- m-HfO$_{2}$, point defect $\mathrm{Co_{Hf}}$, q = -1, S = 2, approximate C1 symmetry: PBEsol on HSE06 geometries sum of Co atomic spin populations 2.94 electrons, sum of Hf atomic spin populations 0.04 electrons, sum of O atomic spin populations 1.02 electrons
- B4 ZnO, point defect $\mathrm{Co_{Zn}}$, charge state +1, S = 2, approximately Cs symmetry: PBEsol on HSE06 geometries (remark: not a gapped ground state in this method) sum of Co atomic spin populations 2.86 electrons, sum of O atomic spin populations 1.00 electrons, sum of Zn atomic spin populations 0.14 electrons
- Si-I, point defect $\mathrm{Co_{i}}$, +1 charge state, spin-1, nearly tetrahedral (T$_{d}$): hybrid DFT (HSE06) sum of Co atomic spin populations 1.81 electrons, sum of Si atomic spin populations 0.19 electrons
- wurtzite GaN (P63mc), Co on Ga's site, charge 0, spin 2, about Cs symmetry: hybrid DFT (HSE06) sum of Co atomic spin populations 3.04 electrons, sum of Ga atomic spin populations 0.08 electrons, sum of N atomic spin populations 0.88 electrons